First-principles data

1. Co1 Hf1 Ir1 Sc1 (F4̄3m), +2% equibiaxial strain in (110), other strain components zero: DFT-PBEsol average nearest-neighbor distance 2.761 Å, minimum first-shell coordination distance d_min of Co 2.759 Å, maximum first-shell bond length around cobalt 2.802 Å
2. Cd1 Mg2 S4 Sn1 (C2/m), lattice fixed to that of Mg₂SnCdSe₄: DFT-PBEsol average nearest-neighbor distance 2.734 Å, mean bond length between the S site and its 6 nearest neighbours 2.823 Å
3. Ag1 Cu3 (Pmmn), lattice fixed to that of AgAl₃: DFT-r2SCAN average nearest-neighbor distance 2.558 Å, mean bond length between the Cu site and its 12 nearest neighbours 2.789 Å
4. Cd4Zn4Se7Te (P3m1), +4.5% shear strain between [11-20] and [0001]: DFT-HSE06 average nearest-neighbor distance 2.544 Å, minimum first-shell coordination distance d_min of Zn 2.467 Å, maximum first-shell bond length around zinc 2.552 Å
5. Al7 Mo6 (R3̄m), +2% strain along [0001], no Poisson relaxation: DFT-r2SCAN average nearest-neighbor distance 2.570 Å, minimum first-shell coordination distance d_min of Mo 2.535 Å, maximum first-shell bond length around molybdenum 3.167 Å
6. TiPdNi4 (F-43m), +2.4% uniaxial strain along [001], other dimensions held: DFT-r2SCAN average nearest-neighbor distance 2.467 Å, minimum first-shell coordination distance d_min of Ti 2.739 Å, maximum first-shell bond length around titanium 2.879 Å
7. H1 N1 Sr2 (Fd3̄m), lattice fixed to that of Sr₂NF: DFT-HSE06 average nearest-neighbor distance 2.619 Å, mean bond length between the H site and its 6 nearest neighbours 2.784 Å
8. Bi2 Sb4 Se1 Te8 (P3m1), +2.25% shear deformation between [11̄00] and [112̄0]: HSE06+D3 average nearest-neighbor distance 2.991 Å, minimum first-shell coordination distance d_min of Bi 3.021 Å, maximum first-shell bond length around bismuth 3.222 Å
9. Al2 Co3 Se6 (R3), UUD spin structure: DFT-PBEsol average nearest-neighbor distance 2.304 Å
10. Ba1 Nb1 O8 P2 (P3̄m1), +2.25% shear deformation between [0001] and [11̄00]: DFT-r2SCAN average nearest-neighbor distance 1.677 Å, minimum first-shell coordination distance d_min of Ba 2.887 Å, maximum first-shell bond length around barium 3.087 Å
11. Cu1 Pd2 Zr1 (I4/mmm), -4.5% equibiaxial strain in (110), other strain components zero: DFT-r2SCAN average nearest-neighbor distance 2.689 Å, minimum first-shell coordination distance d_min of Zr 2.689 Å, maximum first-shell bond length around zirconium 2.816 Å
12. In1 Nd4 S1 Te2 (I4/mmm), lattice fixed to that of La₄InTe₂S: DFT-PBEsol average nearest-neighbor distance 3.031 Å, mean bond length between the Nd site and its 6 nearest neighbours 3.144 Å
13. Ag1 Mn1 Se4 Ti1 (C2/m), lattice fixed to that of AgMnTiS₄: DFT-PBEsol average nearest-neighbor distance 2.382 Å, mean bond length between the Se site and its 4 nearest neighbours 2.405 Å
14. Mo1 P2 (C2/m), +2.4% strain along [001], no Poisson relaxation: DFT-r2SCAN average nearest-neighbor distance 2.403 Å, minimum first-shell coordination distance d_min of Mo 2.490 Å, maximum first-shell bond length around molybdenum 3.170 Å
15. Ge2 Pt3 Si2 Zr1 (Pm), lattice fixed to that of ZrNi₃Ge₂Si₂: DFT-r2SCAN average nearest-neighbor distance 2.446 Å, average distance from the Pt site to the atoms in its nearest-neighbour shell 2.593 Å
16. eta-AuSn4 (Ccce), +3.6% uniaxial strain along [100], other dimensions held: DFT-r2SCAN average nearest-neighbor distance 2.924 Å, minimum first-shell coordination distance d_min of Au 2.924 Å, maximum first-shell bond length around gold 2.925 Å
17. Fe5Co4Ni (P4/m), +4.5% shear strain between [100] and [001]: DFT-PBEsol average nearest-neighbor distance 2.371 Å, minimum first-shell coordination distance d_min of Co 2.365 Å, maximum first-shell bond length around cobalt 2.477 Å
18. C3 Ge4 Si6 Sn1 (Cm), +1.5% strain along [100], no Poisson relaxation: DFT-PBEsol average nearest-neighbor distance 2.145 Å, minimum first-shell coordination distance d_min of Ge 2.319 Å, maximum first-shell bond length around germanium 2.777 Å
19. Pb5S2SeTe2 (I4mm), +3% biaxial strain in the (110) plane, other dimensions held: DFT-r2SCAN average nearest-neighbor distance 2.928 Å, minimum first-shell coordination distance d_min of Te 3.099 Å, maximum first-shell bond length around tellurium 3.796 Å
20. Mg1 Mn3 Se1 Te3 (Amm2), lattice fixed to that of MgZn₃SeTe₃: DFT-HSE06 average nearest-neighbor distance 2.609 Å, mean bond length between the Mn site and its 4 nearest neighbours 2.641 Å
21. Pt2Zn4InSi (P-6m2), on the lattice of Pt2Zn4AlSi: DFT-r2SCAN average nearest-neighbor distance 2.512 Å, mean bond length between the In site and its 3 nearest neighbours 2.417 Å
22. Al1 In2 Se2 Te1 (Cm), -3% equibiaxial strain in (001), other strain components zero: HSE06+D3 average nearest-neighbor distance 2.583 Å, minimum first-shell coordination distance d_min of In 2.588 Å, maximum first-shell bond length around indium 2.780 Å
23. InB4NP4 (R3m), on the lattice of GaB4NP4: DFT-r2SCAN average nearest-neighbor distance 1.877 Å, mean bond length between the In site and its 4 nearest neighbours 2.424 Å
24. ordered Si₀.₃₇₅Ge₀.₆₂₅ (R3m), +3% equibiaxial strain in (0001), other strain components zero: DFT-HSE06 average nearest-neighbor distance 2.436 Å, minimum first-shell coordination distance d_min of Ge 2.423 Å, maximum first-shell bond length around germanium 2.486 Å
25. Pd1 Pt4 (C2/m), +1% strain along [010], no Poisson relaxation: DFT-r2SCAN average nearest-neighbor distance 2.766 Å, minimum first-shell coordination distance d_min of Pd 2.771 Å, maximum first-shell bond length around palladium 2.808 Å
26. O1 Sn1 (Pnma), lattice fixed to that of PbO: r2SCAN+rVV10 average nearest-neighbor distance 2.122 Å, mean bond length between the Sn site and its 3 nearest neighbours 2.158 Å
27. Al1 Ge2 Ni7 (I4/mmm), lattice fixed to that of Pt₇AlGe₂: DFT-r2SCAN average nearest-neighbor distance 2.589 Å, average distance from the Ni site to the atoms in its nearest-neighbour shell 2.758 Å
28. Hf2NbSe3Te3 (P3m1), +2% biaxial strain in the (0001) plane, other dimensions held: r2SCAN+rVV10 average nearest-neighbor distance 2.755 Å, minimum first-shell coordination distance d_min of Se 2.653 Å, maximum first-shell bond length around selenium 2.687 Å
29. F1 K1 O3 Si1 Sr1 (P6̄m2), lattice fixed to that of KSrCO₃F: DFT-PBEsol average nearest-neighbor distance 1.956 Å, mean bond length between the Si site and its 3 nearest neighbours 1.557 Å
30. ordered ZnS₀.₂₅Se₀.₇₅ (Amm2), -1.5% strain along [010], no Poisson relaxation: DFT-r2SCAN average nearest-neighbor distance 2.381 Å, minimum first-shell coordination distance d_min of S 2.338 Å, maximum first-shell bond length around sulfur 2.370 Å
31. ZrGa2F8 (C2/m), on the lattice of TiGa2F8: DFT-HSE06 average nearest-neighbor distance 1.964 Å, mean bond length between the Zr site and its 6 nearest neighbours 1.998 Å
32. MnFe8Co3Pd4 (P4mm), on the lattice of MnFe8Co3Ni4: DFT-PBEsol (remark: doubtful) average nearest-neighbor distance 2.399 Å, mean bond length between the Pd site and its 12 nearest neighbours 2.538 Å